Computed values

According to PET-OMat-S (machine-learned potential), MgFeF4 (No. 65) (remark: without LO-TO splitting) has a highest phonon wavenumber at q = 0 (without LO–TO splitting) of 482 1/cm.